Formula; Symmetry; Method; Result
K2Co3S4; Fmmm; r2SCAN; "avg. Bader vol. (K) 20.8 Å³; avg. Bader vol. (Co) 13.4 Å³; avg. Bader vol. (S) 25.7 Å³"
UPu3P4; Pm-3m; r2SCAN; "avg. Bader vol. (U) 21.5 Å³; avg. Bader vol. (Pu) 20.7 Å³; avg. Bader vol. (P) 26.0 Å³"
C28H32N2O4S4; P-1; r2SCAN+rVV10; "avg. Bader vol. (C) 9.8 Å³; avg. Bader vol. (H) 6.4 Å³; avg. Bader vol. (O) 19.6 Å³; avg. Bader vol. (N) 11.0 Å³; avg. Bader vol. (S) 16.0 Å³"
TiRhPdSn; I-4m2; r2SCAN; "avg. Bader vol. (Ti) 10.1 Å³; avg. Bader vol. (Rh) 18.7 Å³; avg. Bader vol. (Pd) 17.8 Å³; avg. Bader vol. (Sn) 17.3 Å³"